First-principles data

An atomically thin sheet of Sb2SeTe2 (+1.2% biaxial strain in its plane) was studied in DFT-LDA, where its energy difference ΔE with respect to the unstrained lattice equals 2.354 meV/atom and its average in-plane stress σ2D (+ tensile, − compressive) equals 1.031 N/m.